First-principles data

Mg₂B (space group P3̄m1), (0001)-oriented surface; PET-MAD, on structures that it relaxed and DFT didn't (remark: on the second side of (0001), next to Mg); machine-learned force field (MLFF) energy of side-by-side H₂O dissociation products at MLFF-optimized geometries -2.82 eV
Cr₅B₆ (space group Cmmm), (131)-oriented surface; PET-MAD, on structures that it relaxed and DFT didn't (remark: on (131), next to B and Cr); machine-learned force field (MLFF) energy of side-by-side H₂O dissociation products at MLFF-optimized geometries -0.82 eV
Hf₄CuGe₄ (space group C2/m), (112̄)-oriented surface; PET-MAD, on structures that it relaxed and DFT didn't (remark: on (11−2), next to Hf); machine-learned force field (MLFF) energy of side-by-side H₂O dissociation products at MLFF-optimized geometries -1.44 eV
Mn3WO6 (space group R-3), (01-12) surface; PET-MAD, on structures that it relaxed and DFT didn't (remark: on (01−12), O next to Mn, H to O); machine-learned force field (MLFF) energy of side-by-side H₂O dissociation products at MLFF-optimized geometries -1.62 eV